Relaxed structures from a DFT study of Mg on Si's site at the threading edge (a-type) dislocation in SiC (P63mc)

They can include metastable forms and reference structures, such as a clean host or a free molecule. Learned potentials proposed many of the starting structures, and made any amorphous part.

The defect in the dipole's cell (C240MgSi239), relaxed in r2SCAN:
480
Lattice="13.9724 -16.1839 0.0157 16.7774 16.1839 -0.0009 0 0 10.0766" pbc="T T T"
Si 16.627 -5.829 0.011
Si 19.754 -5.74 0.016
Si 3.009 -3.27 0.006
Si 8.907 -3.333 0.009
Si 11.858 -3.198 0.009
Si 14.907 -3.14 0.008
Si 18.05 -3.043 0.014
Si 9.953 -0.525 0.008
Si 26.494 -0.409 0.012
Si 23.332 -0.3 0.019
Si 4.045 2.111 0.011
Si 7.647 2.097 0.023
Si 9.007 4.911 0.001
Si 16.811 13.045 0
Si 4.809 -0.772 0.076
Si 7.117 -0.804 0.112
Si 19.178 -0.256 0.076
C 16.831 2.41 1.831
C 19.703 2.613 1.823
C 14.838 -13.964 1.901
C 10.421 -11.255 1.891
C 13.491 -11.274 1.9
C 16.624 -11.307 1.91
C 8.996 -8.597 1.884
C 12.036 -8.606 1.894
C 15.117 -8.582 1.904
C 18.233 -8.559 1.911
C 21.331 -8.54 1.912
C 7.484 -6.012 1.876
C 10.506 -5.965 1.888
C 13.533 -5.901 1.898
C 16.623 -5.832 1.907
C 22.901 -5.764 1.906
C 19.764 -5.722 1.919
C 5.96 -3.473 1.85
C 8.912 -3.37 1.884
C 3.024 -3.264 1.887
C 11.858 -3.225 1.897
C 14.895 -3.158 1.902
C 24.616 -3.083 1.908
C 18.034 -3.04 1.915
C 21.394 -2.95 1.9
C 7.305 -0.766 1.935
C 4.68 -0.679 1.927
C 1.834 -0.493 1.876
C 10.039 -0.548 1.887
C 12.978 -0.455 1.891
C 15.988 -0.378 1.887
C 26.52 -0.417 1.903
C 29.585 -0.445 1.899
C 23.406 -0.322 1.912
C 19.007 -0.122 1.933
C 4.099 2.102 1.897
C 7.498 2.056 1.904
C 10.772 2.212 1.892
C 28.505 2.249 1.895
C 13.874 2.302 1.877
C 25.475 2.297 1.885
C 22.584 2.487 1.856
C 5.815 4.818 1.895
C 8.973 4.885 1.901
C 12.097 4.974 1.888
C 15.148 5.041 1.873
C 24.191 5.026 1.876
C 18.139 5.122 1.864
C 21.174 5.136 1.877
C 22.722 7.646 1.877
C 10.468 7.669 1.892
C 13.559 7.699 1.884
C 16.604 7.724 1.878
C 19.647 7.694 1.876
C 21.2 10.215 1.874
C 18.176 10.332 1.881
C 12.055 10.385 1.889
C 15.136 10.379 1.884
C 16.817 13.032 1.886
C 13.763 13.062 1.888
Si 13.204 -14.86 2.529
Si 11.915 -12.162 2.527
Si 15.014 -12.181 2.526
Si 10.498 -9.494 2.526
Si 13.565 -9.491 2.528
Si 16.67 -9.488 2.529
Si 19.787 -9.506 2.529
Si 9.002 -6.861 2.524
Si 5.947 -6.821 2.521
Si 12.033 -6.836 2.527
Si 15.099 -6.776 2.529
Si 18.215 -6.705 2.533
Si 21.325 -6.68 2.536
Si 7.457 -4.296 2.515
Si 4.451 -4.25 2.515
Si 10.427 -4.214 2.523
Si 13.42 -4.113 2.527
Si 16.52 -4.014 2.534
Si 22.981 -3.954 2.548
Si 26.142 -4.011 2.535
Si 5.982 -1.771 2.511
Si 8.735 -1.626 2.521
Si 3.192 -1.502 2.534
Si 11.58 -1.438 2.522
Si 14.574 -1.367 2.523
Si 24.906 -1.31 2.545
Si 27.997 -1.349 2.534
Si 17.671 -1.228 2.529
Si 5.702 0.983 2.473
Si 9.282 1.172 2.505
Si 2.365 1.257 2.507
Si 12.438 1.319 2.511
Si 15.468 1.395 2.503
Si 23.914 1.442 2.54
Si 26.915 1.355 2.53
Si 18.366 1.559 2.46
Si 4.205 3.918 2.503
Si 7.416 3.895 2.502
Si 10.589 4.016 2.509
Si 13.676 4.089 2.509
Si 25.642 4.068 2.524
Si 16.685 4.164 2.497
Si 22.654 4.234 2.527
Si 19.654 4.31 2.517
Si 8.927 6.721 2.517
Si 12.033 6.774 2.515
Si 15.095 6.811 2.512
Si 21.177 6.849 2.52
Si 24.231 6.762 2.522
Si 18.119 6.85 2.514
Si 19.664 9.416 2.519
Si 10.483 9.486 2.519
Si 13.587 9.483 2.516
Si 16.638 9.475 2.517
Si 15.258 12.148 2.518
Si 18.269 12.081 2.52
Si 17.061 14.806 2.517
Si 19.723 -3.844 2.55
Si 21.089 1.856 2.635
Si 21.894 -1.28 2.653
C 5.961 -1.86 4.328
C 18.271 1.693 4.303
C 13.252 -14.865 4.428
C 11.938 -12.17 4.422
C 15.032 -12.185 4.426
C 10.505 -9.504 4.417
C 13.575 -9.496 4.424
C 16.676 -9.49 4.432
C 19.79 -9.519 4.438
C 9.004 -6.874 4.407
C 5.943 -6.834 4.401
C 12.033 -6.849 4.418
C 15.099 -6.778 4.43
C 18.22 -6.709 4.44
C 21.329 -6.688 4.443
C 4.445 -4.278 4.387
C 7.457 -4.329 4.392
C 10.423 -4.241 4.406
C 13.399 -4.128 4.422
C 16.508 -4.008 4.437
C 26.165 -4.019 4.435
C 8.761 -1.704 4.401
C 3.236 -1.524 4.408
C 11.536 -1.466 4.416
C 14.518 -1.385 4.418
C 28.052 -1.359 4.427
C 17.513 -1.28 4.394
C 21.874 -1.255 4.429
C 24.959 -1.314 4.429
C 5.646 1.06 4.417
C 9.255 1.172 4.422
C 2.402 1.261 4.417
C 12.378 1.308 4.416
C 26.964 1.343 4.422
C 15.398 1.379 4.405
C 23.96 1.415 4.416
C 21.106 1.661 4.38
C 4.209 3.927 4.413
C 7.407 3.867 4.416
C 10.573 4.005 4.414
C 13.653 4.075 4.409
C 25.657 4.055 4.417
C 16.657 4.173 4.396
C 22.663 4.207 4.403
C 19.641 4.278 4.396
C 8.92 6.707 4.42
C 12.029 6.763 4.415
C 15.089 6.807 4.406
C 18.116 6.841 4.398
C 21.171 6.832 4.398
C 24.234 6.755 4.407
C 19.662 9.404 4.397
C 10.49 9.471 4.423
C 13.595 9.476 4.413
C 16.645 9.468 4.404
C 15.283 12.139 4.41
C 18.287 12.07 4.4
C 17.113 14.79 4.412
C 22.993 -3.976 4.456
C 19.743 -3.82 4.455
Mg 19.856 -0.204 4.756
Si 14.871 -13.97 5.049
Si 10.436 -11.264 5.047
Si 13.508 -11.28 5.046
Si 16.632 -11.312 5.043
Si 8.998 -8.605 5.044
Si 12.041 -8.614 5.046
Si 15.12 -8.587 5.048
Si 7.48 -6.032 5.042
Si 10.5 -5.981 5.045
Si 13.524 -5.909 5.047
Si 5.956 -3.52 5.046
Si 8.901 -3.425 5.049
Si 3.049 -3.279 5.034
Si 11.828 -3.24 5.044
Si 14.858 -3.158 5.047
Si 4.795 -0.696 5.002
Si 12.911 -0.468 5.047
Si 15.935 -0.377 5.049
Si 26.59 -0.426 5.05
Si 23.476 -0.346 5.035
Si 7.492 2.014 5.04
Si 4.101 2.114 5.024
Si 10.747 2.205 5.037
Si 28.544 2.239 5.049
Si 13.834 2.283 5.037
Si 16.776 2.412 5.042
Si 22.584 2.455 5.035
Si 5.815 4.805 5.033
Si 8.965 4.862 5.028
Si 12.087 4.959 5.032
Si 15.129 5.035 5.032
Si 24.195 5.018 5.044
Si 18.129 5.107 5.037
Si 21.171 5.108 5.034
Si 22.716 7.632 5.04
Si 10.471 7.652 5.035
Si 13.56 7.691 5.034
Si 16.606 7.715 5.034
Si 19.645 7.682 5.036
Si 21.197 10.201 5.039
Si 18.187 10.324 5.035
Si 12.07 10.375 5.038
Si 15.151 10.371 5.036
Si 16.851 13.023 5.036
Si 13.801 13.055 5.036
Si 18.235 -8.569 5.05
Si 21.331 -8.553 5.051
Si 16.621 -5.835 5.055
Si 22.917 -5.785 5.059
Si 19.764 -5.732 5.055
Si 24.649 -3.091 5.057
Si 18.024 -3.011 5.082
Si 21.448 -2.967 5.077
Si 7.277 -1.028 5.1
Si 9.967 -0.565 5.064
Si 1.913 -0.502 5.057
Si 29.652 -0.453 5.055
Si 25.51 2.283 5.051
Si 19.701 2.536 5.053
C 14.86 -13.966 6.943
C 10.434 -11.25 6.932
C 13.5 -11.27 6.936
C 16.624 -11.306 6.939
C 9.003 -8.581 6.924
C 12.038 -8.597 6.933
C 15.116 -8.583 6.94
C 18.234 -8.574 6.948
C 21.332 -8.551 6.95
C 7.485 -6 6.916
C 10.496 -5.947 6.926
C 13.524 -5.896 6.937
C 16.618 -5.844 6.948
C 5.955 -3.498 6.907
C 8.873 -3.352 6.915
C 3.041 -3.278 6.904
C 11.819 -3.218 6.928
C 14.866 -3.162 6.938
C 5.134 -0.783 6.876
C 6.775 -0.809 6.889
C 9.81 -0.55 6.941
C 2.034 -0.508 6.939
C 12.877 -0.464 6.933
C 29.675 -0.451 6.942
C 15.916 -0.411 6.929
C 18.962 -0.356 6.911
C 26.594 -0.423 6.94
C 23.543 -0.344 6.916
C 4.103 2.116 6.927
C 7.582 2.089 6.937
C 10.792 2.227 6.933
C 28.535 2.246 6.938
C 13.872 2.292 6.926
C 25.511 2.296 6.935
C 16.867 2.351 6.917
C 22.623 2.541 6.895
C 19.737 2.566 6.906
C 5.827 4.797 6.934
C 8.991 4.898 6.924
C 12.106 4.982 6.924
C 15.16 5.032 6.918
C 18.152 5.118 6.911
C 24.202 5.052 6.921
C 21.176 5.168 6.899
C 10.47 7.677 6.93
C 13.565 7.703 6.924
C 16.611 7.727 6.916
C 19.644 7.709 6.911
C 22.721 7.668 6.915
C 21.196 10.223 6.912
C 18.182 10.339 6.914
C 12.056 10.393 6.931
C 15.146 10.385 6.923
C 16.847 13.034 6.919
C 13.78 13.065 6.925
C 19.756 -5.742 6.953
C 22.886 -5.748 6.958
C 18.009 -3.072 6.964
C 24.603 -3.07 6.952
C 21.33 -2.891 6.973
Si 4.581 -2.491 7.546
Si 17.367 0.545 7.52
Si 22.318 0.842 7.544
Si 20.096 0.861 7.549
Si 18.242 3.381 7.547
Si 21.186 3.472 7.546
Si 16.517 -13.109 7.571
Si 13.351 -13.049 7.569
Si 11.986 -10.369 7.567
Si 15.079 -10.387 7.567
Si 18.226 -10.429 7.569
Si 8.96 -10.315 7.565
Si 7.487 -7.714 7.562
Si 10.52 -7.703 7.565
Si 13.566 -7.687 7.567
Si 16.662 -7.665 7.569
Si 19.777 -7.61 7.571
Si 5.957 -5.182 7.563
Si 8.964 -5.097 7.568
Si 11.97 -5.003 7.565
Si 15.026 -4.959 7.567
Si 18.139 -4.881 7.573
Si 24.49 -4.871 7.57
Si 21.318 -4.778 7.577
Si 7.345 -2.547 7.569
Si 10.25 -2.331 7.564
Si 13.263 -2.253 7.562
Si 16.338 -2.192 7.563
Si 26.255 -2.196 7.569
Si 23.073 -2.091 7.572
Si 19.506 -2.037 7.573
Si 3.756 0.342 7.567
Si 8.092 0.336 7.586
Si 0.558 0.446 7.561
Si 11.24 0.451 7.568
Si 14.31 0.512 7.562
Si 25.147 0.529 7.567
Si 28.203 0.477 7.571
Si 5.836 2.927 7.57
Si 9.124 3.09 7.558
Si 12.278 3.19 7.557
Si 15.321 3.249 7.551
Si 27.065 3.169 7.568
Si 24.121 3.32 7.559
Si 7.386 5.772 7.555
Si 10.519 5.857 7.554
Si 13.611 5.915 7.553
Si 16.635 5.974 7.553
Si 19.652 5.992 7.554
Si 22.709 5.954 7.56
Si 21.186 8.511 7.558
Si 8.905 8.589 7.558
Si 12.02 8.594 7.555
Si 15.095 8.614 7.554
Si 18.139 8.594 7.554
Si 19.728 11.161 7.555
Si 13.634 11.285 7.555
Si 16.703 11.264 7.554
Si 18.424 13.903 7.555
Si 15.38 13.96 7.554
C 8.949 -10.309 9.447
C 7.49 -7.697 9.442
C 5.961 -5.151 9.434
C 8.981 -5.079 9.45
C 4.524 -2.477 9.429
C 7.402 -2.505 9.435
C 3.566 0.369 9.436
C 8.289 0.376 9.442
C 17.464 0.606 9.436
C 20.419 0.896 9.448
C 22.041 0.855 9.437
C 15.357 3.277 9.429
C 24.091 3.324 9.433
C 18.288 3.396 9.412
C 21.199 3.532 9.41
C 13.622 5.93 9.446
C 16.648 5.984 9.436
C 19.658 6.014 9.433
C 22.715 5.975 9.437
C 21.192 8.524 9.439
C 15.092 8.622 9.446
C 18.136 8.604 9.441
C 19.714 11.168 9.445
C 16.686 11.275 9.448
C 18.373 13.915 9.446
C 15.331 13.968 9.449
C 14.431 -15.725 9.461
C 16.486 -13.099 9.474
C 13.313 -13.039 9.464
C 11.971 -10.361 9.459
C 15.068 -10.379 9.469
C 18.225 -10.429 9.476
C 10.521 -7.695 9.453
C 13.567 -7.677 9.464
C 16.665 -7.659 9.472
C 19.775 -7.6 9.479
C 22.876 -7.588 9.476
C 11.986 -4.987 9.46
C 15.044 -4.947 9.466
C 18.153 -4.871 9.477
C 24.475 -4.862 9.472
C 21.317 -4.782 9.482
C 10.301 -2.306 9.454
C 13.314 -2.237 9.46
C 16.394 -2.181 9.467
C 26.206 -2.189 9.47
C 19.592 -2.068 9.508
C 23.024 -2.09 9.478
C 11.348 0.474 9.45
C 14.396 0.534 9.452
C 25.021 0.543 9.467
C 28.119 0.487 9.464
C 5.839 2.887 9.468
C 9.155 3.108 9.465
C 12.317 3.209 9.453
C 27.027 3.181 9.455
C 7.386 5.776 9.462
C 10.528 5.87 9.457
C 12.016 8.604 9.453
C 13.615 11.294 9.451
Si 16.924 2.373 10.039
Si 19.81 2.573 10.042
Si 14.81 -13.961 10.088
Si 13.479 -11.263 10.086
Si 16.607 -11.3 10.089
Si 10.413 -11.24 10.083
Si 8.996 -8.572 10.081
Si 12.033 -8.589 10.084
Si 15.111 -8.575 10.087
Si 18.232 -8.568 10.088
Si 21.331 -8.543 10.09
Si 7.485 -5.977 10.081
Si 10.505 -5.939 10.083
Si 13.535 -5.882 10.084
Si 22.884 -5.743 10.083
Si 5.955 -3.434 10.065
Si 24.574 -3.057 10.085
Si 21.318 -2.917 10.074
Si 1.903 -0.496 10.069
Si 12.971 -0.445 10.082
Si 16.037 -0.378 10.074
Si 29.591 -0.442 10.089
Si 10.85 2.24 10.078
Si 13.934 2.309 10.068
Si 25.454 2.31 10.08
Si 28.483 2.254 10.086
Si 22.56 2.533 10.06
Si 5.826 4.796 10.072
Si 12.127 4.994 10.072
Si 15.179 5.044 10.064
Si 18.175 5.121 10.064
Si 24.183 5.052 10.075
Si 21.18 5.193 10.08
Si 10.475 7.685 10.073
Si 13.568 7.712 10.071
Si 16.614 7.731 10.072
Si 19.648 7.724 10.076
Si 22.725 7.682 10.078
Si 21.201 10.244 10.077
Si 18.171 10.344 10.076
Si 12.046 10.403 10.072
Si 15.134 10.393 10.073
Si 13.746 13.076 10.074

The defect in the dipole's cell (C240MgSi239), relaxed in r2SCAN:
480
Lattice="13.9724 -16.1839 0.0157 16.7774 16.1839 -0.0009 0 0 10.0766" pbc="T T T"
Si 19.746 -5.761 0.013
Si 3.003 -3.271 0.006
Si 8.9 -3.329 0.009
Si 11.849 -3.198 0.008
Si 18.031 -3.059 0.01
Si 21.299 -2.951 0.036
Si 24.555 -3.04 0.018
Si 9.944 -0.523 0.007
Si 12.959 -0.447 0.007
Si 16.018 -0.393 0.012
Si 26.497 -0.397 0.019
Si 4.05 2.106 0.011
Si 7.651 2.098 0.023
Si 10.853 2.242 0.003
Si 9.012 4.912 0.001
Si 21.189 5.199 0.008
Si 16.803 13.047 0.001
Si 13.734 13.084 -0.002
Si 4.801 -0.775 0.077
Si 7.107 -0.802 0.111
Si 19.156 -0.264 0.072
Si 23.342 -0.275 0.067
C 5.953 -3.475 1.85
C 14.848 -13.967 1.899
C 13.501 -11.273 1.897
C 16.629 -11.319 1.907
C 10.44 -11.236 1.889
C 9.004 -8.583 1.883
C 12.041 -8.599 1.892
C 15.116 -8.592 1.9
C 18.225 -8.584 1.906
C 21.331 -8.551 1.908
C 7.482 -6.007 1.877
C 10.503 -5.957 1.888
C 13.528 -5.904 1.895
C 16.611 -5.854 1.9
C 19.73 -5.777 1.912
C 22.89 -5.761 1.908
C 8.902 -3.36 1.885
C 3.016 -3.267 1.888
C 11.848 -3.222 1.897
C 14.88 -3.169 1.899
C 18.008 -3.072 1.905
C 21.294 -3.088 1.881
C 24.577 -3.058 1.909
C 7.287 -0.756 1.938
C 4.671 -0.687 1.926
C 1.833 -0.495 1.875
C 10.03 -0.543 1.886
C 12.97 -0.457 1.892
C 15.985 -0.4 1.899
C 26.535 -0.403 1.904
C 29.59 -0.442 1.898
C 19.014 -0.169 1.92
C 23.497 -0.196 1.905
C 4.111 2.092 1.896
C 7.513 2.058 1.904
C 10.785 2.215 1.894
C 13.89 2.296 1.886
C 25.519 2.344 1.883
C 28.524 2.257 1.891
C 16.874 2.385 1.871
C 22.636 2.547 1.854
C 19.739 2.588 1.851
C 5.822 4.809 1.893
C 8.981 4.884 1.901
C 12.108 4.974 1.892
C 15.164 5.034 1.884
C 18.156 5.111 1.875
C 21.184 5.146 1.881
C 24.212 5.052 1.877
C 10.469 7.672 1.893
C 13.561 7.701 1.888
C 16.609 7.719 1.883
C 19.648 7.695 1.88
C 22.724 7.654 1.879
C 21.196 10.216 1.875
C 18.171 10.331 1.883
C 12.044 10.396 1.888
C 15.131 10.379 1.886
C 16.809 13.031 1.887
C 13.75 13.066 1.889
Si 13.214 -14.859 2.526
Si 11.926 -12.157 2.524
Si 15.02 -12.186 2.523
Si 10.506 -9.482 2.525
Si 13.566 -9.494 2.526
Si 16.668 -9.503 2.525
Si 19.787 -9.516 2.524
Si 9.001 -6.852 2.524
Si 5.945 -6.815 2.523
Si 12.029 -6.834 2.525
Si 15.09 -6.79 2.525
Si 18.202 -6.737 2.524
Si 21.317 -6.687 2.524
Si 4.444 -4.25 2.516
Si 7.451 -4.292 2.517
Si 10.417 -4.208 2.523
Si 13.406 -4.119 2.524
Si 16.503 -4.043 2.524
Si 26.107 -3.989 2.531
Si 19.723 -3.901 2.519
Si 22.889 -3.898 2.515
Si 5.971 -1.776 2.511
Si 8.722 -1.615 2.522
Si 3.185 -1.507 2.533
Si 11.568 -1.437 2.52
Si 14.559 -1.38 2.514
Si 17.678 -1.272 2.501
Si 24.859 -1.265 2.528
Si 27.994 -1.341 2.529
Mg 21.277 -0.996 2.507
Si 5.723 0.965 2.469
Si 9.292 1.181 2.505
Si 2.373 1.252 2.505
Si 12.446 1.319 2.514
Si 15.484 1.382 2.509
Si 26.932 1.366 2.523
Si 18.423 1.507 2.49
Si 23.967 1.479 2.517
Si 4.212 3.909 2.5
Si 7.424 3.893 2.5
Si 10.597 4.019 2.511
Si 13.686 4.088 2.515
Si 25.667 4.092 2.522
Si 16.705 4.153 2.511
Si 19.68 4.3 2.523
Si 22.679 4.267 2.527
Si 8.929 6.722 2.514
Si 12.033 6.781 2.516
Si 15.099 6.811 2.518
Si 18.126 6.846 2.52
Si 24.241 6.78 2.523
Si 21.181 6.857 2.524
Si 19.66 9.418 2.522
Si 10.467 9.502 2.512
Si 13.576 9.492 2.517
Si 16.633 9.474 2.52
Si 18.259 12.08 2.521
Si 15.244 12.152 2.518
Si 17.058 14.806 2.516
Si 21.178 1.867 2.625
C 5.952 -1.865 4.328
C 13.263 -14.865 4.426
C 11.945 -12.166 4.42
C 15.037 -12.188 4.424
C 10.509 -9.495 4.416
C 13.572 -9.5 4.421
C 16.674 -9.501 4.428
C 19.79 -9.524 4.434
C 9 -6.868 4.407
C 5.941 -6.829 4.403
C 12.025 -6.847 4.416
C 15.084 -6.797 4.425
C 18.205 -6.728 4.433
C 21.319 -6.687 4.435
C 4.438 -4.28 4.388
C 7.451 -4.325 4.392
C 10.412 -4.235 4.406
C 13.385 -4.135 4.419
C 16.482 -4.053 4.43
C 26.148 -4.007 4.435
C 22.957 -3.91 4.438
C 19.712 -3.847 4.444
C 8.747 -1.692 4.402
C 3.229 -1.529 4.408
C 11.523 -1.465 4.415
C 14.496 -1.407 4.412
C 28.056 -1.356 4.424
C 17.584 -1.323 4.398
C 24.973 -1.301 4.423
C 5.665 1.05 4.415
C 9.264 1.179 4.423
C 2.411 1.257 4.416
C 12.389 1.308 4.419
C 15.416 1.376 4.415
C 24.004 1.446 4.413
C 26.984 1.354 4.419
C 18.323 1.554 4.402
C 21.163 1.633 4.378
C 4.216 3.92 4.411
C 7.414 3.868 4.415
C 10.582 4.008 4.415
C 13.664 4.076 4.415
C 25.673 4.074 4.416
C 16.681 4.151 4.41
C 22.676 4.218 4.405
C 19.673 4.255 4.402
C 8.922 6.71 4.418
C 12.028 6.771 4.416
C 15.094 6.801 4.412
C 18.124 6.829 4.404
C 21.177 6.837 4.402
C 24.237 6.765 4.408
C 19.658 9.402 4.4
C 10.474 9.496 4.419
C 13.587 9.48 4.415
C 16.641 9.463 4.407
C 15.275 12.139 4.411
C 18.28 12.068 4.401
C 17.112 14.789 4.411
C 21.951 -1.22 4.563
Si 14.878 -13.973 5.047
Si 10.448 -11.254 5.046
Si 13.512 -11.282 5.044
Si 16.635 -11.32 5.04
Si 9.002 -8.598 5.045
Si 12.042 -8.612 5.044
Si 15.116 -8.599 5.044
Si 18.231 -8.581 5.045
Si 21.329 -8.552 5.046
Si 7.477 -6.027 5.043
Si 10.495 -5.977 5.044
Si 13.516 -5.917 5.044
Si 16.603 -5.862 5.046
Si 22.892 -5.756 5.048
Si 19.749 -5.748 5.045
Si 5.948 -3.52 5.047
Si 8.891 -3.417 5.049
Si 3.041 -3.282 5.035
Si 11.818 -3.241 5.043
Si 14.848 -3.185 5.044
Si 24.634 -3.064 5.05
Si 4.785 -0.705 5.002
Si 12.892 -0.469 5.048
Si 26.6 -0.414 5.045
Si 23.537 -0.299 5.043
Si 7.5 2.018 5.039
Si 4.109 2.108 5.022
Si 10.752 2.21 5.039
Si 28.556 2.244 5.047
Si 13.839 2.287 5.043
Si 19.744 2.518 5.047
Si 22.629 2.464 5.042
Si 5.82 4.802 5.03
Si 8.969 4.866 5.027
Si 12.091 4.967 5.035
Si 15.144 5.03 5.039
Si 24.21 5.029 5.046
Si 18.154 5.094 5.043
Si 21.183 5.114 5.037
Si 22.719 7.639 5.042
Si 10.464 7.667 5.033
Si 13.56 7.695 5.036
Si 16.611 7.71 5.038
Si 19.648 7.682 5.04
Si 21.193 10.201 5.041
Si 18.182 10.323 5.037
Si 12.059 10.389 5.036
Si 15.145 10.372 5.037
Si 16.843 13.023 5.036
Si 13.79 13.06 5.034
Si 17.991 -3.09 5.051
Si 21.39 -2.951 5.093
Si 7.259 -1.012 5.095
Si 9.957 -0.56 5.064
Si 1.909 -0.504 5.057
Si 29.653 -0.452 5.053
Si 15.856 -0.385 5.052
Si 18.63 -0.081 5.13
Si 25.54 2.305 5.05
Si 16.802 2.403 5.054
C 14.867 -13.967 6.941
C 13.506 -11.27 6.934
C 16.628 -11.311 6.936
C 10.445 -11.24 6.931
C 9.007 -8.573 6.924
C 12.041 -8.593 6.931
C 15.115 -8.589 6.937
C 18.231 -8.584 6.943
C 21.332 -8.552 6.945
C 7.483 -5.996 6.917
C 10.493 -5.943 6.926
C 13.519 -5.897 6.934
C 16.609 -5.854 6.943
C 19.742 -5.755 6.943
C 22.875 -5.736 6.946
C 5.949 -3.498 6.908
C 3.035 -3.279 6.905
C 8.867 -3.347 6.915
C 11.813 -3.217 6.927
C 14.857 -3.166 6.934
C 17.996 -3.077 6.946
C 24.587 -3.057 6.95
C 5.128 -0.784 6.876
C 6.768 -0.807 6.89
C 2.033 -0.509 6.939
C 9.804 -0.547 6.941
C 12.868 -0.465 6.933
C 15.906 -0.41 6.931
C 26.604 -0.413 6.935
C 29.678 -0.449 6.941
C 18.942 -0.314 6.903
C 23.568 -0.32 6.931
C 4.109 2.112 6.926
C 7.587 2.089 6.936
C 10.798 2.23 6.934
C 13.878 2.295 6.933
C 25.529 2.314 6.933
C 28.547 2.252 6.936
C 16.867 2.367 6.934
C 19.75 2.571 6.904
C 22.636 2.551 6.901
C 5.831 4.793 6.931
C 8.996 4.9 6.923
C 12.111 4.986 6.927
C 15.166 5.034 6.926
C 18.162 5.115 6.919
C 24.211 5.063 6.922
C 21.183 5.175 6.903
C 10.468 7.684 6.928
C 13.565 7.707 6.927
C 16.613 7.726 6.921
C 19.646 7.711 6.914
C 22.723 7.673 6.917
C 21.193 10.224 6.914
C 18.178 10.339 6.916
C 12.047 10.401 6.93
C 15.141 10.387 6.924
C 16.841 13.034 6.92
C 13.772 13.07 6.924
C 21.29 -2.884 6.987
Si 4.574 -2.493 7.546
Si 16.522 -13.113 7.569
Si 13.359 -13.047 7.568
Si 11.994 -10.365 7.565
Si 15.083 -10.391 7.565
Si 18.227 -10.437 7.566
Si 8.97 -10.308 7.565
Si 7.49 -7.709 7.564
Si 10.523 -7.699 7.565
Si 13.568 -7.689 7.564
Si 16.66 -7.676 7.566
Si 19.772 -7.621 7.566
Si 22.873 -7.588 7.57
Si 5.954 -5.181 7.564
Si 8.961 -5.093 7.568
Si 11.966 -5.003 7.563
Si 15.022 -4.968 7.564
Si 18.13 -4.897 7.567
Si 24.479 -4.858 7.57
Si 21.3 -4.795 7.575
Si 7.337 -2.544 7.569
Si 10.243 -2.328 7.565
Si 13.254 -2.257 7.563
Si 16.327 -2.206 7.566
Si 26.247 -2.185 7.57
Si 19.508 -2.09 7.575
Si 23.068 -2.069 7.589
Si 3.753 0.34 7.567
Si 8.085 0.337 7.586
Si 0.558 0.446 7.56
Si 11.23 0.454 7.57
Si 14.286 0.516 7.571
Si 28.21 0.483 7.571
Si 17.277 0.609 7.589
Si 25.172 0.55 7.577
Si 20.125 0.89 7.56
Si 22.344 0.853 7.56
Si 5.84 2.925 7.569
Si 9.126 3.093 7.558
Si 12.279 3.196 7.561
Si 27.081 3.181 7.568
Si 15.319 3.262 7.569
Si 24.139 3.332 7.562
Si 18.259 3.387 7.562
Si 21.202 3.482 7.552
Si 7.388 5.772 7.553
Si 10.52 5.864 7.554
Si 13.614 5.922 7.558
Si 16.643 5.976 7.56
Si 19.661 5.997 7.561
Si 22.719 5.961 7.562
Si 21.188 8.514 7.561
Si 12.017 8.603 7.556
Si 15.095 8.617 7.557
Si 18.14 8.596 7.558
Si 19.723 11.161 7.557
Si 13.627 11.291 7.555
Si 16.698 11.266 7.556
Si 18.417 13.903 7.555
Si 15.373 13.963 7.554
C 8.96 -10.3 9.446
C 7.493 -7.693 9.443
C 5.958 -5.15 9.435
C 8.978 -5.074 9.45
C 4.518 -2.479 9.429
C 7.396 -2.502 9.436
C 3.564 0.367 9.435
C 8.284 0.375 9.442
C 20.407 0.889 9.442
C 22.044 0.87 9.444
C 15.367 3.274 9.449
C 24.106 3.338 9.432
C 18.299 3.39 9.428
C 21.203 3.535 9.417
C 16.657 5.981 9.444
C 19.664 6.015 9.439
C 22.722 5.98 9.439
C 21.193 8.526 9.442
C 15.094 8.623 9.449
C 18.136 8.604 9.445
C 19.71 11.167 9.446
C 16.682 11.275 9.449
C 18.368 13.914 9.446
C 15.326 13.971 9.449
C 14.433 -15.724 9.459
C 16.493 -13.104 9.472
C 13.324 -13.035 9.462
C 11.982 -10.354 9.457
C 15.074 -10.383 9.466
C 18.228 -10.44 9.472
C 10.526 -7.689 9.452
C 13.57 -7.677 9.461
C 16.665 -7.669 9.467
C 19.771 -7.616 9.471
C 22.875 -7.589 9.472
C 11.983 -4.984 9.458
C 15.04 -4.952 9.462
C 18.143 -4.882 9.469
C 24.464 -4.853 9.471
C 21.302 -4.805 9.461
C 10.295 -2.303 9.454
C 13.306 -2.238 9.459
C 16.377 -2.185 9.465
C 26.198 -2.178 9.47
C 19.558 -2.063 9.487
C 23.005 -2.075 9.496
C 11.343 0.475 9.451
C 14.389 0.531 9.458
C 28.127 0.495 9.462
C 17.445 0.606 9.455
C 25.041 0.568 9.46
C 5.846 2.882 9.466
C 9.162 3.107 9.465
C 12.324 3.209 9.457
C 27.045 3.196 9.452
C 7.391 5.77 9.459
C 10.534 5.872 9.458
C 13.63 5.931 9.452
C 12.016 8.609 9.454
C 13.609 11.299 9.451
Si 14.816 -13.962 10.086
Si 13.487 -11.263 10.084
Si 16.612 -11.308 10.087
Si 10.427 -11.23 10.083
Si 9.001 -8.565 10.082
Si 12.038 -8.585 10.083
Si 15.113 -8.582 10.084
Si 18.231 -8.582 10.084
Si 21.332 -8.547 10.086
Si 7.483 -5.973 10.082
Si 10.503 -5.935 10.083
Si 13.531 -5.885 10.082
Si 16.621 -5.843 10.083
Si 22.874 -5.742 10.088
Si 5.95 -3.434 10.065
Si 14.893 -3.149 10.083
Si 1.901 -0.497 10.069
Si 29.592 -0.438 10.089
Si 13.937 2.309 10.078
Si 25.476 2.326 10.082
Si 28.495 2.259 10.084
Si 16.935 2.378 10.072
Si 22.579 2.549 10.064
Si 19.824 2.57 10.06
Si 5.831 4.791 10.07
Si 12.132 4.998 10.076
Si 15.187 5.047 10.076
Si 18.185 5.122 10.074
Si 24.196 5.064 10.077
Si 10.474 7.69 10.073
Si 13.568 7.718 10.074
Si 16.616 7.733 10.076
Si 19.65 7.727 10.08
Si 22.729 7.687 10.08
Si 21.198 10.246 10.079
Si 18.167 10.345 10.078
Si 12.036 10.413 10.072
Si 15.128 10.397 10.075
